Simulation summary

We ran r2SCAN meta-GGA on Ga3Ag2Mg [Cmmm] (remark: elastically unstable) and found that its single-crystal elastic constant C11 is 74.1 GPa, its single-crystal elastic constant C12 is 59.2 GPa, its single-crystal elastic constant C13 is 50.4 GPa, its single-crystal elastic constant C22 is 88.2 GPa, its single-crystal elastic constant C23 is 75.8 GPa and its single-crystal elastic constant C33 is 101 GPa.
When C8H23AgN2O5 [P-1] is calculated with r²SCAN+rVV10, the bulk/shear modulus ratio is 2.83, the longitudinal sound velocity is 3.70 km/s, the transverse acoustic velocity is 1.82 km/s, the average speed of sound is 2.04 km/s, the Debye characteristic temperature is 302 K and the κL,min is 1.0 W/mK.
When Au5Sr6P [Immm] is calculated with r2SCAN meta-GGA, the interband imaginary permittivity ε″ at 0.5 eV is 60, the interband imaginary permittivity ε″ at 0.75 eV is 28, the interband imaginary permittivity ε″ at 1 eV is 15, the interband imaginary permittivity ε″ at 1.25 eV is 11, the interband imaginary permittivity ε″ at 1.5 eV is 9.2 and the interband imaginary permittivity ε″ at 2 eV is 9.4.
We ran r2SCAN meta-GGA on GaNiEr [Pnma] and found that its K0 is 105 GPa.
When orthorhombic WMnPb2O6 [Pnma] is calculated with r²SCAN+U, the total magnetic moment per atom is 0.0 μB/atom.
When Zn2CuV [P4/mmm] is calculated with r2SCAN meta-GGA, the single-crystal elastic constant C11 is 197 GPa, the single-crystal elastic constant C12 is 57.2 GPa, the single-crystal elastic constant C13 is 112 GPa, the single-crystal elastic constant C33 is 173 GPa, the single-crystal elastic constant C44 is 114 GPa and the single-crystal elastic constant C66 is 31.7 GPa.
When Sc3OS [Cmcm] is calculated with r2SCAN meta-GGA, the Drude plasma frequency is 2.90 eV, the r.m.s. Fermi speed is 3.58 ×10⁵ m/s, the resistivity–mean free path product (ρλ) is 22.1 ×10⁻¹⁶ Ω m², the smallest intraband plasma frequency is 2.45 eV, the max. plasma freq. is 3.42 eV and the product of resistivity and electron mean free path along the most favourable axis is 15.9 ×10⁻¹⁶ Ω m².
When GaKP2O7 [P21/c] is calculated with r2SCAN meta-GGA, the valence-band hole effective mass at an angle of 6° to the reciprocal axis c* is 2.2 m_0, the m*h,b is 6.1 m_0 and the mh at 6° to [100] is 9.0 m_0.